rhodium niobium oxide (RhNbO4) (P2/c), (010) slab, 11.4 Å thick film
functional: r2SCAN+D3(BJ)
calculated direct band gap: 1.198 eV

TiSi2C3 (P3m1), (11-20) slab, 9.4 Å thick film
functional: LDA
electron affinity χ: 4.21 eV

BiGa2Mg4SbN8 (Pm)
functional: PBEsol
remark: doubtful: the gap is so narrow that the bands may be inverted
conduction-band effective mass: 0.09 m0

niobium selenide (Nb5Se4) (I4/m), N substituting for Se, 1-in-12 replacement
functional: SevenNet-l3i5 (machine-learned potential)
substitutional energy: 0.61 eV

zirconium tantalum niobium nitride (ZrTa4Nb3N8) (P3m1), C substituting for N (site 7 of 8), 12.5% C substitution
functional: OFR2
N(E) within ~0.4 eV of E_F: 0.293 states/eV per atom

niobium molybdenum oxide (NbMoO4) (I-4m2), (100) slab, 7.9 Å thick film
functional: rMS-RPBEl
remark: doubtful: it includes the strain energy of another functional's geometry
surface energy per unit area: 0.87 J/m²

AuLa2P2O (C2/m), (110) slab, 8.0 Å thick film
functional: HSEsol+SOC
remark: doubtful: it includes the strain energy of another functional's geometry
surface energy per unit area: 1.20 J/m²

Te2As2S (C2/m)
functional: r2SCAN+D3(BJ)
B_0: 36 GPa